- Tl2SrSiO4 (Pmn21): r2SCAN+rVV10 a-axis electron effective mass 0.24 m_e, electron effective mass me* along the c direction 1.1 m_e, electron effective mass along b 1.1 m_e
- K2NiRhF6 (I4/mmm): r2SCAN+U electron effective mass in the ab plane 0.91 m_e
- MgSe (I4/m): r2SCAN+rVV10 electron effective mass in the ab plane 0.28 m_e, electron effective mass me* along the c direction 0.27 m_e
- Hg2GeSe4 (I-4): r2SCAN+rVV10 electron effective mass in the ab plane 0.099 m_e, electron effective mass me* along the c direction 0.11 m_e
- RbHgPuSe3 (Cmcm): r2SCAN+rVV10 electron effective mass me* along the c direction 2.1 m_e, a-axis electron effective mass 7.0 m_e
- PbNpZrO6 (P-31c): r²SCAN electron effective mass in the ab plane 13 m_e, electron effective mass me* along the c direction 18 m_e
- Na2UTiN4 (P2/m): r²SCAN electron effective mass along b 0.79 m_e, effective mass mn* for electrons 4° away from the a axis 1.5 m_e, me* (4° from c*) 8.5 m_e
- ThSiO4 (I41/amd): r²SCAN electron effective mass in the ab plane 4.4 m_e, electron effective mass me* along the c direction 2.4 m_e
- Ca3CeTh2P6 (C2/m): r2SCAN+rVV10 me* (5° from c*) 7.2 m_e, electron effective mass along b 8.7 m_e, effective mass mn* for electrons 5° away from the a axis 9.4 m_e
- Zn2CrWO6 (P2_1/c): r2SCAN+U electron mass 16° off the c-axis 0.49 m_e, electron effective mass along b 1.9 m_e, electron effective mass at 16° from the normal to the bc plane 3.0 m_e
- Rb5AuPoO2 (P4/mmm): r2SCAN+rVV10 electron effective mass in the ab plane 0.91 m_e, electron effective mass me* along the c direction 1.2 m_e
- C6H20I4N2O2Pb (P2_1/c): r2SCAN+rVV10 electron effective mass along b 0.22 m_e, electron effective mass me* along the c direction 0.24 m_e, electron effective mass perpendicular to the bc plane 44 m_e
- KAgSO4 (P31c): r²SCAN electron effective mass in the ab plane 0.56 m_e, electron effective mass me* along the c direction 0.75 m_e
- BiCd4O(BO3)3 (Cm): r²SCAN me* (4° from c*) 0.64 m_e, effective mass mn* for electrons 4° away from the a axis 1.4 m_e, electron effective mass along b 1.8 m_e
- ZnRuCl6 (C2/m): r2SCAN+rVV10 conduction-band effective mass along the [101] axis 2.6 m_e, conduction-band effective mass along the [10−1] axis 6.5 m_e, electron effective mass along b 28 m_e
- PuBr4 (C2/c): r2SCAN+rVV10 electron mass 20° off the c-axis 8.8 m_e, electron effective mass along b 14 m_e, conduction-band effective mass at 10° from [10−1] 31 m_e